Simulation summary

Calculations on Pd$_{20}$AgAu$_{3}$ (I4/mmm) (+0.8% [110] uniaxial strain) with r2SCAN yield an electronic DOS in a window of about ±0.4 eV centered on the Fermi energy of 1.386 states/eV per atom, an energy difference ΔE with respect to the unstrained lattice of 0.159 meV per atom and a uniaxial stress (+ tensile, − compressive) of 0.443 GPa.